Calculated properties

Q: What does r²SCAN give for NaLiYScSeS3 in R3m?
A: The theoretical band gap is 1.1 eV.

Q: What does DD-RSH-CAM with spin-orbit coupling give for Be2BAsSeS in P3m1?
A: The theoretical difference between the lowest direct and fundamental band gaps (E_dir − E_g) in DD-RSH-CAM is 1.05 eV.

Task: estimate the r²SCAN result for intermetallic Re5Os8Cu in P-6m2.
Answer: ΔH_f 0.0 eV/atom

Task: estimate the HSE06 result for HgGaAlGeP4 in P2_1.
Answer: volume per atom 21 Å^3/atom

Task: estimate the r2SCAN, from the optical spectrum result for the lithium barium yttrium telluride Li2BaY4Te6 in P3m1.
Answer: Drude plasma frequency 2.07 eV

Q: What does r2SCAN0 give for the barium magnesium fluoride Ba2MgF6 in P-3m1?
A: The ΔH_f is -4.2 eV/atom.

Q: What does r2SCAN0 give for CsPr2LuI2O12 in P-3?
A: The volume per atom is 16 Å^3/atom.

Task: estimate the r²SCAN result for BaZnSiO4 in Pna21.
Answer: minimum principal piezoelectric strain coefficient for a field along the polar axis -2.5 pC/N, highest piezoelectric coupling k² for thickness-shear vibration 1.8 %, maximum effective transverse piezoelectric coefficient e31,f 0.27 C/m² and (e31,f²/ε)_max 0.8 GPa